Calculated properties

At the GGA-PBEsol level, hexagonal ordered Ir₂Ge₀.₅Si₀.₅ (#187) (pressurized to 6 GPa) shows a N(E) within ~0.2 eV of EF of 0.473 states/eV per atom.
At the GFN1-xTB (tight binding) level, trigonal ordered Si₁.₅Ge₀.₅C (#156) (pressurized to 2 GPa) (remark: doubtful: it relaxed to a cell whose proportions differ from the given one's by over 8%) shows a N(E) within ~0.2 eV of EF of 0.113 states/eV per atom.
According to DFT-LDA, monoclinic Ag₂NiSn intermetallic (#6) has a N(E) within ~0.2 eV of EF of 0.431 states/eV per atom.
At the vdW-DF-cx level, WC-type MoP shows a N(E) within ~0.2 eV of EF of 0.389 states/eV per atom and a mean Fermi velocity ⟨vF⟩ of 6.213 10⁵ m/s.
According to r²SCAN, an isolated sheet of tungsten hafnium sulfide (WHfS₄) (fixed WMoS₄ cell) has a N(E) within ~0.2 eV of EF of 0.392 states/eV per atom.
According to r2SCAN+rVV10, α-SnO (biaxial ε∥ = -0.75%, (001) plane) has a N(E) within ~0.2 eV of EF of 0.044 states/eV per atom, a strain energy of 1.308 meV per atom and an average in-plane stress (σxx + σyy)/2 (tensile > 0) of -1.465 GPa.
At the GGA-PBE level, trigonal TiSi₂TaC₄ (#156) (uniaxial [0001] strain of +1.5%) shows a N(E) within ~0.2 eV of EF of 0.283 states/eV per atom, a strain energy of 2.437 meV per atom and an axial stress under uniaxial loading (tensile positive) of 4.489 GPa.
According to r²SCAN, tetragonal tantalum tungsten carbide (Ta₃W₂C₅) (#139) (+1.6% equibiaxial strain in (001), other strain components zero) has a N(E) within ~0.2 eV of EF of 0.372 states/eV per atom.
According to GGA-PBEsol, hexagonal CoFe intermetallic (#187) (uniaxial [0001] strain of +1%) (remark: doubtful) has a N(E) within ~0.2 eV of EF of 1.753 states/eV per atom, a mean Fermi velocity ⟨vF⟩ of 2.552 10⁵ m/s, a strain energy of 1.674 meV per atom and an axial stress under uniaxial loading (tensile positive) of 5.031 GPa.
At the GGA-PBEsol level, tetragonal silver copper manganese antimonide (AgCuMn₂Sb₂) (#115) (+1.5% equibiaxial strain in (001), other strain components zero) shows a N(E) within ~0.2 eV of EF of 0.537 states/eV per atom, a highest spin magnetic moment among all atomic sites of 3.630 μ_B, a strain energy of 3.251 meV per atom and an average in-plane stress (σxx + σyy)/2 (tensile > 0) of 2.064 GPa.
According to GGA-PBE, rhombohedral nickel hydride (Ni₂H) (#166) (uniaxial [0001] strain of +0.5%) has a N(E) within ~0.2 eV of EF of 1.169 states/eV per atom, a mean Fermi velocity ⟨vF⟩ of 2.148 10⁵ m/s, an electron spin polarization in an energy window around EF of -53.65 %, a highest spin magnetic moment among all atomic sites of 0.216 μ_B, a strain energy of 0.146 meV per atom and an axial stress under uniaxial loading (tensile positive) of 1.184 GPa.
According to vdW-DF2, cubic MgBNi₃ (#221) (fixed MgCNi₃ cell) has a N(E) within ~0.2 eV of EF of 0.762 states/eV per atom and a highest spin magnetic moment among all atomic sites of 0.001 μ_B.
At the LDA (VWN) level, tetragonal HfTiCN (#123) shows a N(E) within ~0.2 eV of EF of 0.304 states/eV per atom and a mean Fermi velocity ⟨vF⟩ of 6.508 10⁵ m/s.
According to GGA-PBEsol, YCd3 (Fm-3m) has a N(E) within ~0.2 eV of EF of 0.340 states/eV per atom and a mean Fermi velocity ⟨vF⟩ of 8.217 10⁵ m/s.
According to r²SCAN, rutile-type TaO₂ has a N(E) within ~0.2 eV of EF of 0.391 states/eV per atom.
According to GGA-PBE, TiNbAlC (P-6m2) (+3% uniaxial strain along [0001]) has a N(E) within ~0.2 eV of EF of 0.340 states/eV per atom.